{"formula": "tetragonal Ni34Re3O40", "sg": "I4/mmm, #139", "xc": "r2SCAN+U", "largest site-resolved magnetic moment [μ_B]": 1.68, "magnetic polarization J [T]": 0.05, "lowest energy among non-FM spin configurations, referenced to FM [meV per magnetic atom]": -93}
{"formula": "K2Sr(SO4)2", "sg": "R-3m", "xc": "DFT (r2SCAN)", "total magnetic moment per atom [μ_B/atom]": 0.00}
{"formula": "D019 WIr3", "xc": "DFT (r2SCAN)", "E_form [eV/atom]": -0.37}
{"formula": "tetragonal ScSbSe", "sg": "P4/nmm, #129", "xc": "r2SCAN+rVV10", "K0 [GPa]": 62}
{"formula": "tetragonal GdCo2Ge2", "sg": "I4/mmm, #139", "xc": "r2SCAN+DMFT at 600 K with a fixed double counting", "sensitivity of the electrical resistivity to a factor-of-ten decrease in the assumed scattering rate [%]": 86}
{"formula": "monoclinic Ag2GeSeS2", "sg": "Cc, #9", "case": "(111) surface", "xc": "DFT (r2SCAN)", "surface energy σ [J/m^2]": 0.32}
{"formula": "monoclinic Sr2Ti6O11N2", "sg": "Cm, #8", "xc": "r2SCANh", "calculated electronic band gap [eV]": 2.97}
{"formula": "tetragonal Pd5SnTe2", "sg": "I4/mmm, #139", "xc": "DFT (r2SCAN)", "intermediate-to-maximum principal plasma frequency ratio": 1, "flat-surface solar absorptance [%]": 40, "visible light transmittance of a film 10 nm thick [%]": 19, "LSPR quality factor −ε′/ε″ (λ = 633 nm)": 0.11, "reflectivity at 633 nm [%]": 61, "633 nm reflectivity contrast between light polarizations [points]": 5}
{"formula": "cubic Y4BiTe3", "sg": "Pm-3m, #221", "xc": "r2SCAN+rVV10", "E_form [eV/atom]": -1.46}
{"formula": "orthorhombic Er3Cu4Ge4", "sg": "Immm, #71", "xc": "DFT (r2SCAN)", "remark": "4f moments left out", "total magnetic moment per atom [μ_B/atom]": 0.00}
{"formula": "triclinic CuPO3F", "sg": "P-1, #2", "xc": "r2SCAN+U+rVV10", "shear modulus [GPa]": 19, "Young's modulus of elasticity [GPa]": 48}
{"formula": "monoclinic AgCd2InS4", "sg": "Cm, #8", "case": "pair: Ag Cd", "xc": "PET-MAD scaled to r2SCAN, in a cluster expansion on structures that the potential relaxed and DFT didn't", "remark": "or higher", "complete disordering temperature (MLIP-based cluster expansion, scaled to DFT) [K]": 4000}